1. Ni3Rh2Ir2 (No. 12): r2SCAN meta-GGA formation enthalpy 0.02 eV atom⁻¹
2. NiTi4(PO4)6 (R-3): r²SCAN+U formation enthalpy -2.74 eV atom⁻¹
3. NiPtF2 (R-3m): r²SCAN+U+rVV10 formation enthalpy -1.18 eV atom⁻¹
4. Y2Cu7Al3 (No. 10): r2SCAN meta-GGA formation enthalpy -0.39 eV atom⁻¹